rev-vdW-DF2 gives decomposition of surface-bound cyclo[C(C(CH2)2)CH(O)CHC(C)CHCH] to adsorbed cyclo[C(C(CH)(CH2))CH(O)CHC(C)CHCH] and adsorbed H over Ru(0001) a length of the breaking C-H bond in the transition state of 1.58 angstrom, a magnitude of the imaginary vibrational wavenumber at the saddle point, slab kept rigid of 916 cm⁻¹, a net Bader charge of the adsorbate at the transition state of -1.66 e and a zero-point vibrational energy correction to the forward reaction barrier of -0.17 eV.